Computed values

r2SCAN+rVV10 predicts that Al(V) in kagome-staircase nickel orthovanadate (1 in 4) has a net spin moment of the cell of 10 μB and a largest spin moment on one atom of 1.614 μB. DFT (PBEsol) predicts that Pd(Al) in rhombohedral perovskite BiAlO3 (1 in 8) has a net spin moment of the cell of 1 μB and a largest spin moment on one atom of 0.548 μB. DFT (PBEsol) predicts that Br(O) (site 1 of 2) in Rh2O3(II)-type aluminum oxide (1 in 24) (remark: doubtful) has a net spin moment of the cell of 0.407 μB and a largest spin moment on one atom of 0.016 μB. r2SCAN+rVV10 gives V(O)^{0} (2-fold site) in MnHfAs2O8 in I-4m2 (36-atom cell) (remark: not the ground state) a net spin moment of the cell of 15 μB and a largest spin moment on one atom of 4.415 μB. r2SCAN meta-GGA predicts that a vanadium dopant on a Cu site in stannite Cu2HgSnTe4 (1 in 8) (remark: doubtful: the moment doesn't fit the electron count, so bands are partly filled on this k-mesh) has a net spin moment of the cell of 3.53 μB and a largest spin moment on one atom of 2.679 μB. r2SCAN meta-GGA predicts that Ti substituting for Zr in Zr2MoB6 in P6/mmm (1 in 12) (remark: doubtful: the cells may be in different spin or electronic states, so their differences needn't come from the stated change) has a net spin moment of the cell of 0.002 μB. DFT (PBEsol) gives La(Ba) in barium calcium sulfide Ba2CaS3 in P-3m1 (25% La) (remark: doubtful) a net spin moment of the cell of 0.224 μB and a largest spin moment on one atom of 0.061 μB. r2SCAN meta-GGA predicts that a neutral Ag vacancy (site 2 of 2) in NaAg2SbBr6 in R3 (30-atom cell) (remark: doubtful: the moment doesn't fit the electron count, so bands are partly filled on this k-mesh) has a net spin moment of the cell of 0.780 μB and a largest spin moment on one atom of 0.090 μB. AM05 gives Co(Li) (site 1 of 3) in lithium tantalum oxide Li7TaO6 in R3 (1 in 14) a net spin moment of the cell of 2 μB and a largest spin moment on one atom of 1.927 μB. r2SCAN+rVV10 gives Cu(In) in corundum-type indium(III) sulfide (1 in 12) a net spin moment of the cell of 2 μB and a largest spin moment on one atom of 0.578 μB. HSE06 hybrid DFT gives Zn substituting for In (site 3 of 3) in In3GaAs4 in P-4m2 (1 in 12) (remark: doubtful) a net spin moment of the cell of 0.000 μB and a largest spin moment on one atom of 0.000 μB. DFT-LDA predicts that a neutral Br vacancy (3-fold site) in Rb2PoBr6 in I4/m (36-atom cell) has a net spin moment of the cell of 1 μB and a largest spin moment on one atom of 0.618 μB. DFT (PBEsol) predicts that NbSi7N8O4 in P1 (far pair) has a net spin moment of the cell of 2 μB, a largest spin moment on one atom of 0.452 μB and an interaction energy of the pair (negative for attraction) of -0.406 eV. r2SCAN meta-GGA predicts that Zr(Ta) in AgTaO3 (silver tantalate) in R-3c (1 in 8) (remark: doubtful: the moment doesn't fit the electron count, so bands are partly filled on this k-mesh) has a net spin moment of the cell of 0.561 μB and a largest spin moment on one atom of 0.037 μB. N12 predicts that Mn(Bi) in Bi2Sb2SeTe5 in C2/m (1 in 6) has a net spin moment of the cell of 3.982 μB and a largest spin moment on one atom of 3.822 μB. r2SCAN+D4 gives V(N)^{0} (next to 3 Al and 1 In) in indium aluminum nitride InAl4N5 in Imm2 (50-atom cell) a net spin moment of the cell of 1 μB and a largest spin moment on one atom of 0.069 μB. OFR2 predicts that Rb(Fr) in francium molybdenum silver bromide Fr2MoAgBr6 in Fm-3m (1 in 8) has a net spin moment of the cell of 12 μB and a largest spin moment on one atom of 2.467 μB. DFT (PBEsol) predicts that a vanadium dopant on a Hf site in tetragonal hafnia (6.25% V) has a net spin moment of the cell of 1 μB and a largest spin moment on one atom of 0.781 μB. DFT-LDA gives Cr(Se) (site 2 of 2) in β-selenium dioxide in Pmc21 (1 in 8) a net spin moment of the cell of 2.002 μB and a largest spin moment on one atom of 1.793 μB. DFT (PBEsol) predicts that Bi(Hf) in BaHfS3 (barium hafnium sulfide) in Cmmm (1 in 6) (remark: doubtful: the moment doesn't fit the electron count, so bands are partly filled on this k-mesh) has a net spin moment of the cell of 0.854 μB and a largest spin moment on one atom of 0.119 μB. AM05 predicts that W(Ta) in GaTaO4 (gallium tantalate) in I41md (1 in 8) has a net spin moment of the cell of 0.999 μB and a largest spin moment on one atom of 0.746 μB. DFT (PBEsol) gives Au(Cd) (site 1 of 2) in cadmium mercury selenide Cd2HgSe3 in R3 (1 in 8) (remark: doubtful) a net spin moment of the cell of 0.490 μB and a largest spin moment on one atom of 0.089 μB. r2SCAN+rVV10 gives Ti substituting for Ga in AgCd2GaS4 in Pmn21 (1 in 4) a net spin moment of the cell of 1 μB and a largest spin moment on one atom of 0.806 μB. WC gives Ge(Se) (4-fold site) in Bi2Se3O10 in C2/c (1 in 6) a net spin moment of the cell of 2 μB and a largest spin moment on one atom of 0.232 μB. r2SCAN meta-GGA gives Al(Fe) (15-fold site) in xifengite (Fe5Si3) (1 in 20) (remark: doubtful) a net spin moment of the cell of 33.18 μB. PBE0-1/3 gives a neutral Sr vacancy (site 2 of 2) in Sr4RuGaO8 in Cmmm (28-atom cell) (remark: not the ground state) a net spin moment of the cell of 4 μB. DFT (PBEsol) gives Co(Fe) in copper iron iodide CuFeI4 in C2 (1 in 6) a net spin moment of the cell of 1 μB and a largest spin moment on one atom of 3.435 μB. DFT (PBEsol) gives Cu(Pb) in lithium lead bromide LiPbBr3 in P21/m (1 in 6) (remark: doubtful: it relaxed to a cell whose proportions differ from the given one's by over 8%) a net spin moment of the cell of 1 μB and a largest spin moment on one atom of 0.440 μB. WC predicts that Ga(Si) (next to 3 Co and 6 Nb) in Nb3Co3GeSi2 in P-6 (16.7% Ga) has a net spin moment of the cell of 3.82 μB and a largest spin moment on one atom of 0.411 μB. r2SCAN meta-GGA gives N(O) (site 1 of 3) in strontium calcium aluminum oxide SrCaAl4O8 in Imm2 (1 in 24) a net spin moment of the cell of 1 μB and a largest spin moment on one atom of 0.639 μB. rMS-RPBEl gives Mo substituting for Nb in NbVO5 in Pmn21 (12.5% Mo) a net spin moment of the cell of 1.001 μB and a largest spin moment on one atom of 0.923 μB. MS0 gives Mn(Te) in β-tellurium trioxide (12.5% Mn) a net spin moment of the cell of 1 μB and a largest spin moment on one atom of 2.255 μB.